{"formula": "Si adatom on the Si/W-terminated (103) surface of C11b WSi2", "case": "bulk-terminated surface", "xc": "DFT (r2SCAN)", "remark": "not checked against measurements; this ideal face wouldn't be stable in equilibrium", "Vineyard prefactor for hopping along [010] [THz]": 0.67, "size of the imaginary frequency along the reaction coordinate at the transition state, migration along [010] [THz]": 1.2}
{"formula": "niobium vacancy on the (11-20)-oriented surface of C40-structured NbSi2 with both Nb and Si in the terminating layer", "case": "ideal surface with the energetically preferred termination", "xc": "DFT (r2SCAN)", "remark": "not checked against measurements; a lower path may exist; may not be converged with the cell's size; this ideal face wouldn't be stable in equilibrium", "jump attempt frequency across [001] in Vineyard's harmonic transition state theory [THz]": 570, "ν_imag at the saddle point (magnitude), across [001] [THz]": 2.1}